Calculated properties

| compound | space group | case | theory | result |
|---|---|---|---|---|
| testibiopalladite (PdSbTe) | - | - | r2SCAN | rms vibrational amplitude of palladium along a single axis at T = 0 K 0.038 Å; rms vibrational amplitude of antimony along a single axis at T = 0 K 0.037 Å; rms vibrational amplitude of tellurium along a single axis at T = 0 K 0.037 Å |
| rhombohedral MgZnTeSe | R3m, rhombohedral | at 300 K | r²SCAN+rVV10 | third- to second-order force ratio F3/F2 in percent at classical thermal displacements 21; Γ_4ph as a percentage of Γ_total for heat-carrying phonons 16; tunnelling contribution as a percentage of thermal conductivity 1 |
| antiperovskite Sc3SnC | - | - | r2SCAN | rms vibrational amplitude of scandium along a single axis at T = 0 K 0.044 Å; rms vibrational amplitude of tin along a single axis at T = 0 K 0.036 Å; rms vibrational amplitude of carbon along a single axis at T = 0 K 0.055 Å |
| Ce2N2Se | P-3m1 | - | r2SCAN | Ce–N nearest-neighbor distance 2.28 Å; Ce–Se nearest-neighbor distance 3.08 Å |